orthorhombic TaRuIrCu (space group No. 47) was studied in PET-OMat-S (machine-learned potential), where its formation energy equals -0.29 eV/atom.
tetragonal Zr2AuCu (space group No. 123) was studied in AM05, where its formation energy equals -0.30 eV/atom.
Within PBEsol, tetragonal RbTl2NbSe4 (space group No. 121) is found to have a formation energy of -0.71 eV/atom.
Within PBEsol, tetragonal SrAg2P2 (space group No. 139) is found to have a formation energy of -0.48 eV/atom.
Experiment gives ZnGeAs2 (I-42d) a formation enthalpy of -73.2 kJ/mol. Within LAK, chalcopyrite ZnGeAs2 (space group I-42d) (remark: doubtful: it includes the strain energy of another functional's geometry) is found to have a formation energy of -0.25 eV/atom.
Within optB86b-vdW, tetragonal Cd3Pt4Cu (space group No. 139) (remark: doubtful: it includes the strain energy of another functional's geometry) is found to have a formation energy of -0.25 eV/atom.
tetragonal Sr5Bi2O2 (space group No. 123) was studied in HSE06, where its formation energy equals -1.80 eV/atom.
LaZrPd2Sb2 (space group P-3m1) was studied in BEEF-vdW, where its formation energy equals -0.90 eV/atom.
BaSr3Au4Sb4 (space group C2/m) was studied in r2SCAN+SOC (remark: doubtful: it includes the strain energy of another functional's geometry), where its formation energy equals -1.03 eV/atom.
Within r²SCAN, trigonal Be2SrAs2 (space group No. 164) is found to have a formation energy of -0.73 eV/atom.
monoclinic Ba4Sr6PdPt (space group No. 12) was studied in SOGGA (remark: doubtful: it includes the strain energy of another functional's geometry), where its formation energy equals -0.20 eV/atom.
tetragonal CuNi4Zn5 (space group No. 123) was studied in PBEsol, where its formation energy equals -0.24 eV/atom.
tetragonal yttrium orthoniobate was studied in LDA (remark: doubtful: it includes the strain energy of another functional's geometry), where its formation energy equals -3.59 eV/atom.
Li2InGaTe4 (space group I-42m) was studied in r²SCAN, where its formation energy equals -0.75 eV/atom.
Within PET-OMAD-S (machine-learned potential), hexagonal Zr2InZn6 (space group No. 191) is found to have a formation energy of -0.18 eV/atom.
rhombohedral Zn3Si5 (space group No. 166) was studied in MACE-MPA-0 (machine-learned potential), where its formation energy equals 0.37 eV/atom.
tetragonal Mo4WRu3 (space group No. 123) was studied in r2SCAN+rVV10 (remark: doubtful: it includes the strain energy of another functional's geometry), where its formation energy equals 0.24 eV/atom.
Within OFR2, orthorhombic Al5Ga (space group No. 65) is found to have a formation energy of 0.03 eV/atom.
Within LDA, ScHf5 (space group P-62m) (remark: doubtful: it includes the strain energy of another functional's geometry) is found to have a formation energy of 0.03 eV/atom.
Within r²SCAN, rhombohedral niobium gallium carbide (space group No. 160) is found to have a formation energy of -0.63 eV/atom.
orthorhombic Zr3Co6Al2In (space group No. 71) was studied in r2SCAN+rVV10, where its formation energy equals -0.43 eV/atom.
Within HSE06, Sc2HfWO (space group P4/mmm) (remark: doubtful: it includes the strain energy of another functional's geometry) is found to have a formation energy of -1.03 eV/atom.
Within PET-OMAD-S (machine-learned potential), tetragonal BaBe2PAs (space group No. 107) is found to have a formation energy of -0.70 eV/atom.
trigonal TiPt2Se4Te2 (space group No. 164) was studied in r²SCAN (remark: doubtful: it includes the strain energy of another functional's geometry), where its formation energy equals -0.69 eV/atom.
monoclinic Mg2LaTaO6 (space group No. 12) was studied in MACE-MPA-0 (machine-learned potential), where its formation energy equals -3.01 eV/atom.
H2AlI5 (space group P1) was studied in SG4 (remark: doubtful: it includes the strain energy of another functional's geometry), where its formation energy equals -0.40 eV/atom.
Within r²SCAN, rhombohedral CaZn3V2O8 (space group No. 166) is found to have a formation energy of -2.20 eV/atom.
Pb4P2IBr (space group P2/m) was studied in PBEsol, where its formation energy equals -0.36 eV/atom.
Within r2SCAN+D4, Cu6AuAl (space group P-6m2) is found to have a formation energy of -0.10 eV/atom.
Cd3HgSb4As2P2 (space group Cm) was studied in rSCAN (remark: doubtful: it includes the strain energy of another functional's geometry), where its formation energy equals 0.14 eV/atom.
rhombohedral MnSc2O (space group No. 160) was studied in HSE06, where its formation energy equals -1.43 eV/atom.
cubic V6GeSi (space group No. 200) was studied in PET-OMat-S (machine-learned potential), where its formation energy equals -0.40 eV/atom.